At the r2SCAN meta-GGA level, CsCl-type HoHg (111) (terminated by a half-occupied layer of Hg over Ho) shows an E_vac − EF of 3.48 eV.